Calculated properties

## Cs2SrSn2Se4(010) (C2/m), film thickness 8.5 Å
HISS results
remark: doubtful: the cells may differ in a second way, such as a distortion that only some of them made, so their differences needn't come from the stated change
calculated direct gap E_g,dir: 2.091 eV

## ramsdellite-type TiO2, selenium substituting for oxygen (Se_O) (site 1 of 2), 1 out of 16
MACE-MPA-0 (machine-learned potential) results
ΔE_sub: 4.65 eV

## TaSi2 (P3_212), gold substituting for silicon (Au_Si), 1 out of 18
r²SCAN results
DOS within ~0.4 eV of E_F: 0.265 states/eV per atom

## ordered Zn0.25Cd0.75Se (P-43m), neutral cadmium antisite on the zinc site (Cd_Zn), 32-atom supercell, referenced to the pure elements
MACE-MPA-0 (machine-learned potential) results
energy of formation: 0.15 eV

## Mg2ZrRh4Ge (P4/mmm), hafnium substituting for zirconium (Hf_Zr), 1 out of 4
MS1 results
ΔE_sub: -0.27 eV

## YZnSn2(100) (P4/nmm), film thickness 8.6 Å
GGA-PBEsol results
surface energy γ: 1.02 J m⁻²

## RbBrF2 (R-3m), (11-20) surface, 4.6 Å film
optB88-vdW results
calculated direct gap E_g,dir: 3.541 eV

## Ti2CF2 (P-3m1), neutral F interstitial, 35-atom cell
r2SCAN+D3(BJ) results
largest displacement magnitude among host-lattice atoms: 2.085 angstrom

## Mg4Bi3 (I-43d), neutral interstitial carbon (C_i), supercell of 28 atoms
r²SCAN results
DOS within ~0.4 eV of E_F: 0.231 states/eV per atom

## YAgSSe (R-3m)
LDA results
remark: without LO-TO splitting
highest phonon wavenumber at q = 0 (without LO–TO splitting): 311 cm-1

## 4H-SiC, rhenium substituting for silicon (Re_Si) (site 1 of 2), 1 out of 16
GGA-PBEsol results
remark: doubtful
ΔE_sub: 4.95 eV

## ordered Cd0.5Hg0.5Se0.25Te0.75 (Pmm2), copper substituting for mercury (Cu_Hg), 1 out of 8
PET-OMat-S+D3(BJ) (machine-learned potential) results
ΔE_sub: 0.38 eV

## Ta2Nb(100) (I4/mmm), film thickness 6.6 Å
HISS+SOC results
remark: doubtful: it includes the strain energy of another functional's geometry
surface energy γ: 2.88 J m⁻²

## Rb2PdH6 (Fm-3m), barium substituting for rubidium (Ba_Rb), 1 out of 8
AM05 results
remark: doubtful
total magnetization of the cell: 0.001 Bohr magnetons
largest atomic spin magnetic moment: 0.000 Bohr magnetons

## Sn5Ge3Si4 (P1), neutral silicon vacancy (V_Si) (next to 2 Si and 2 Sn), 24-atom supercell, referenced to the pure elements
GGA-PBEsol results
remark: doubtful
energy of formation: 1.12 eV

## Co4Al13 (Pnnm), Si substituting for Al (site 8 of 15), 1 in 78
GGA-PBEsol results
DOS within ~0.4 eV of E_F: 0.325 states/eV per atom